Calculated properties

hydroxylated ZrO2(001) of the monoclinic phase, with 7.5 bridging OH groups per nm², reaction O-Ti(NMe2)3* + H2O → O-Ti(NMe2)2(OH)* + HNMe2 (co-reactant's ligand exchange; following O-H* + Ti(NMe2)4 → O-Ti(NMe2)3* + HNMe2; the grafted Ti is bonded to two O and one OH of the surface), simulation box cross-sectional area: 1.07 nm2 by r2SCAN+rVV10 (remark: charges from the smooth valence density) → Bader charge of the reacting Ti atom at the transition state 2.20 e, Bader charge of the reacting N atom at the transition state -1.24 e, Bader charge of the reacting O atom at the transition state -1.27 e, Bader charge of the reacting H atom at the transition state 0.58 e
pristine TiN(100) surface, reaction AlMe2Cl → AlMeCl* + Me* (dissociative adsorption), slab model with a 1.16 nm² lateral cell by r2SCAN+rVV10 (remark: its electronic state is in doubt) → Bader charge of the reacting Ti atom at the transition state 1.95 e, Bader charge of the reacting Al atom at the transition state 2.38 e, Bader charge of the reacting C atom at the transition state -0.41 e